Simulation summary

DFT-PBE run on Al12Ag3Au [Im-3m] (remark: doubtful: the cell and its end members may not have kept one structure) finished: energy of mixing ΔE_mix (reference states: Al3Ag and Al3Au, both in space group Pm-3m) = 0.515 meV per atom